Calculated properties

KLiSe (P4/nmm) by HSE06 -> computed band gap E<sub>g</sub> 3.5 eV
Ag<sub>2</sub>Zn<sub>2</sub>Mo<sub>3</sub>O<sub>12</sub> (P1) by HSE06 -> computed band gap E<sub>g</sub> 3.9 eV